Simulation summary

transition-state theory on optB88-vdW//r²SCAN+rVV10 (no better than guessing on published processes) gives the initial uptake of HfCl4 after the inhibitor benzotriazole (100 Pa; a layer with a one-molecule gap in each cell wherever it stays) on pair of bare Cu(111) and, as its reference, amorphous SiO2 with 4.1 OH/nm² (precursor at 10 Pa) (remark: r2SCAN+rVV10 missed its lab check on sticking probabilities; first steps on ideal surfaces, not a film's selectivity; one patch of a glass that a learned potential made; the limits are for a further step that takes 1 s or no time; the slab has a lower form; this approach missed its lab check on selectivity; uptake on Cu(111) may be too high; uptake on SiO2 may be too low) a lower limit of the common logarithm of the Cu(111)-to-SiO2 uptake-rate ratio at 150 °C of -14.0, a lower limit of the common logarithm of the Cu(111)-to-SiO2 uptake-rate ratio at 250 °C of -14.4, a lower limit of the common logarithm of the Cu(111)-to-SiO2 uptake-rate ratio at 350 °C of -12.1, an upper bound for the uptake rate on Cu(111) relative to that on SiO2, as log10, at 150 °C of 0.0, an upper bound for the uptake rate on Cu(111) relative to that on SiO2, as log10, at 250 °C of -3.3 and an upper bound for the uptake rate on Cu(111) relative to that on SiO2, as log10, at 350 °C of -2.7.